At the r2SCAN level, a Zn atom (bonded to 4 O; 2.50 Å from the defect) at an O vacancy holding two H (charge +2; as one H on metal and a hydroxyl; the missing O was bonded to 1 In, 1 Ga and 1 Zn; nearest metals Ga at 1.6 Å, Zn at 2.0 Å, Zn at 3.0 Å, In at 3.0 Å and In at 3.6 Å) in InGaZnO4 in a low-density amorphous state at 5.24 g/cm³ (remark: not checked against measurements; a learned potential made the glass; without the cell's charged background, about 0.2 eV higher per unit of positive charge; with the core hole its sign may differ) shows a Zn 1s binding energy shift without final-state effects, relative to the Zn average in the defect-free film of 0.15 eV and a Zn 1s binding energy shift without final-state effects, relative to the same atom in the absence of the defect of 0.23 eV.
At the r2SCAN level, a Zn atom (bonded to 5 O; 3.41 Å from the defect) at an O vacancy (charge 0; the missing O was bonded to 2 In and 2 Zn; nearest metals Zn at 1.7 Å, In at 2.2 Å, In at 2.6 Å, Zn at 3.0 Å and Ga at 3.1 Å) in amorphous InGaZnO_x (In/Ga/Zn molar ratio 1/1/2) (remark: not checked against measurements; a learned potential made the glass; with the core hole its sign may differ) shows a Zn 1s binding energy shift without final-state effects, relative to the Zn average in the defect-free film of 0.32 eV and a Zn 1s binding energy shift without final-state effects, relative to the same atom in the absence of the defect of -0.02 eV.
At the r2SCAN level, a Zn atom (bonded to 4 O; 3.95 Å from the defect) at interstitial H (charge -1; as a hydroxyl; nearest metals Zn at 2.5 Å, Zn at 2.5 Å, Zn at 2.5 Å, Zn at 2.6 Å and Zn at 3.1 Å) in amorphous InGaZnO_x (In/Ga/Zn molar ratio 1/1/4) (remark: not checked against measurements; a learned potential made the glass; metals trap two of the electrons, and in HSE06 such forms are almost never as stable as charge +1; without the cell's charged background, about 0.2 eV higher per unit of positive charge; with the core hole its sign may differ) shows a Zn 1s binding energy shift without final-state effects, relative to the Zn average in the defect-free film of 0.33 eV and a Zn 1s binding energy shift without final-state effects, relative to the same atom in the absence of the defect of 0.13 eV.
At the r2SCAN level, a Zn atom (neighbours O at 1.90, 1.96, 2.00, 2.14 and 2.46 Å; nearest metal In at 2.90 Å) in amorphous InGaZnO_x (In/Ga/Zn molar ratio 10/1/1) (defect-free, quenched sample 1) (remark: not checked against measurements; a learned potential made the glass) shows a Zn 1s binding energy shift without final-state effects, relative to the Zn average in the defect-free film of -0.25 eV.
According to r2SCAN, a Zn atom (bonded to 4 O; 3.37 Å from the defect) at an O vacancy (charge +2; the missing O was bonded to 1 In and 3 Zn; nearest metals Zn at 2.2 Å, In at 2.4 Å, Zn at 2.8 Å, Ga at 3.0 Å and Zn at 3.0 Å) in amorphous In-Ga-Zn oxide (In:Ga:Zn = 1:3:6) (remark: not checked against measurements; a learned potential made the glass; without the cell's charged background, about 0.2 eV higher per unit of positive charge; with the core hole its sign may differ) has a Zn 1s binding energy shift without final-state effects, relative to the Zn average in the defect-free film of 0.31 eV and a Zn 1s binding energy shift without final-state effects, relative to the same atom in the absence of the defect of 0.06 eV.
At the r2SCAN level, a Zn atom (bonded to 3 O; to 4 O without the defect; 1.67 Å from the defect) at an O vacancy (charge 0; the missing O was bonded to 1 Ga and 2 Zn; nearest metals Ga at 1.6 Å, Zn at 1.7 Å, Zn at 1.7 Å, Zn at 3.0 Å and Zn at 3.2 Å) in amorphous InGaZnO_x (In/Ga/Zn molar ratio 5/1/3) (remark: not checked against measurements; a learned potential made the glass; with the core hole its sign may differ) shows a Zn 1s binding energy shift without final-state effects, relative to the Zn average in the defect-free film of 0.77 eV and a Zn 1s binding energy shift without final-state effects, relative to the same atom in the absence of the defect of 0.91 eV.
At the r2SCAN level, a Zn atom (bonded to 5 O; 2.44 Å from the defect) at an O vacancy holding two H (charge +2; as one H on metal and a hydroxyl; the missing O was bonded to 2 In, 1 Ga and 1 Zn; nearest metals Zn at 1.9 Å, In at 2.2 Å, Ga at 2.4 Å, In at 2.6 Å and Zn at 3.2 Å) in amorphous InGaZnO_x (In/Ga/Zn molar ratio 2/1/2) (remark: not checked against measurements; a learned potential made the glass; without the cell's charged background, about 0.2 eV higher per unit of positive charge; with the core hole its sign may differ) shows a Zn 1s binding energy shift without final-state effects, relative to the Zn average in the defect-free film of 0.06 eV and a Zn 1s binding energy shift without final-state effects, relative to the same atom in the absence of the defect of 0.17 eV.
At the r2SCAN level, a Zn atom (bonded to 4 O; 3.70 Å from the defect) at an O vacancy (charge 0; the missing O was bonded to 4 Zn; nearest metals Zn at 1.5 Å, Zn at 1.9 Å, Zn at 2.2 Å, Zn at 2.3 Å and Zn at 3.3 Å) in amorphous oxide of In and Zn in the atomic ratio 1:3 (remark: not checked against measurements; a learned potential made the glass; includes a lasting rearrangement of the glass; with the core hole its sign may differ) shows a Zn 1s binding energy shift without final-state effects, relative to the Zn average in the defect-free film of 0.26 eV and a Zn 1s binding energy shift without final-state effects, relative to the same atom in the absence of the defect of -0.05 eV.
According to r2SCAN, a Zn atom (bonded to 4 O; 3.13 Å from the defect) at interstitial H (charge -1; as H on metal; nearest metals Zn at 1.7 Å, Zn at 1.7 Å, Zn at 2.8 Å, Ga at 2.8 Å and Zn at 3.1 Å) in amorphous oxide of Ga and Zn in the atomic ratio 1:2 (remark: not checked against measurements; a learned potential made the glass; usually not the lowest form at this charge; without the cell's charged background, about 0.2 eV higher per unit of positive charge; with the core hole its sign may differ) has a Zn 1s binding energy shift without final-state effects, relative to the Zn average in the defect-free film of 0.21 eV and a Zn 1s binding energy shift without final-state effects, relative to the same atom in the absence of the defect of 0.07 eV.
According to r2SCAN, a Zn atom (bonded to 4 O and 1 H; to 4 O without the defect; 2.21 Å from the defect) at interstitial H (charge -1; as H on metal; nearest metals In at 1.8 Å, Zn at 2.2 Å, Zn at 2.5 Å, Zn at 3.2 Å and In at 3.3 Å) in amorphous InGaZnO_x (In/Ga/Zn molar ratio 5/1/6) (remark: not checked against measurements; a learned potential made the glass; usually not the lowest form at this charge; without the cell's charged background, about 0.2 eV higher per unit of positive charge; with the core hole its sign may differ) has a Zn 1s binding energy shift without final-state effects, relative to the Zn average in the defect-free film of -0.04 eV and a Zn 1s binding energy shift without final-state effects, relative to the same atom in the absence of the defect of 0.04 eV.
According to r2SCAN, a Zn atom (bonded to 3 O and 1 H; to 4 O without the defect; 2.01 Å from the defect) at an O vacancy holding one H (charge +1; as H on metal; the missing O was bonded to 1 In, 1 Ga and 2 Zn; nearest metals Ga at 1.8 Å, Zn at 2.0 Å, Zn at 2.4 Å, In at 2.6 Å and Zn at 3.5 Å) in amorphous InGaZnO_x (In/Ga/Zn molar ratio 2/1/3) (remark: not checked against measurements; a learned potential made the glass; without the cell's charged background, about 0.2 eV higher per unit of positive charge; with the core hole its sign may differ) has a Zn 1s binding energy shift without final-state effects, relative to the Zn average in the defect-free film of 1.14 eV and a Zn 1s binding energy shift without final-state effects, relative to the same atom in the absence of the defect of 0.61 eV.